Calculated properties

r2SCAN+rVV10 gives Hf2VTe4 in C2/m (remark: metallic, and in good metals electrons carry most of the heat) a bulk over shear modulus of 1.47, a longitudinal sound speed of 3.69 km/s, a transverse sound speed of 2.20 km/s, a mean sound speed of 2.44 km/s, a Debye temperature of 246 K and a minimum lattice thermal conductivity of 0.52 W/(m K).
r²SCAN gives Nb3Cr3N in Fd-3m (remark: metallic, and in good metals electrons carry most of the heat) a bulk over shear modulus of 1.81, a longitudinal sound speed of 6.86 km/s, a transverse sound speed of 3.87 km/s, a mean sound speed of 4.31 km/s, a Debye temperature of 539 K and a minimum lattice thermal conductivity of 1.4 W/(m K).
r²SCAN predicts that HfTi2Zn3 in P-3m1 (remark: metallic, and in good metals electrons carry most of the heat) has a bulk over shear modulus of 2.28, a longitudinal sound speed of 4.94 km/s, a transverse sound speed of 2.60 km/s, a mean sound speed of 2.91 km/s, a Debye temperature of 343 K and a minimum lattice thermal conductivity of 0.89 W/(m K).
r²SCAN gives Pb3O4 in Pbam a bulk over shear modulus of 1.81, a longitudinal sound speed of 2.82 km/s, a transverse sound speed of 1.59 km/s, a mean sound speed of 1.77 km/s, a Debye temperature of 205 K and a minimum lattice thermal conductivity of 0.50 W/(m K).
r2SCAN+U predicts that double perovskite Sr2FeWO6 has a bulk over shear modulus of 2.73, a longitudinal sound speed of 5.64 km/s, a transverse sound speed of 2.80 km/s, a mean sound speed of 3.14 km/s, a Debye temperature of 401 K and a minimum lattice thermal conductivity of 1.1 W/(m K).
r2SCAN+rVV10 predicts that ordered La3IrTe0.5Se1.5 in C2/m (remark: metallic, and in good metals electrons carry most of the heat) has a bulk over shear modulus of 2.12, a longitudinal sound speed of 3.80 km/s, a transverse sound speed of 2.04 km/s, a mean sound speed of 2.28 km/s, a Debye temperature of 221 K and a minimum lattice thermal conductivity of 0.47 W/(m K).
r²SCAN predicts that SrIr3Si2 in P6/mmm (remark: metallic, and in good metals electrons carry most of the heat) has a bulk over shear modulus of 1.81, a longitudinal sound speed of 5.27 km/s, a transverse sound speed of 2.97 km/s, a mean sound speed of 3.31 km/s, a Debye temperature of 385 K and a minimum lattice thermal conductivity of 0.95 W/(m K).
r²SCAN predicts that ScCuZnIn in F-43m (remark: metallic, and in good metals electrons carry most of the heat) has a bulk over shear modulus of 2.09, a longitudinal sound speed of 4.71 km/s, a transverse sound speed of 2.55 km/s, a mean sound speed of 2.84 km/s, a Debye temperature of 330 K and a minimum lattice thermal conductivity of 0.83 W/(m K).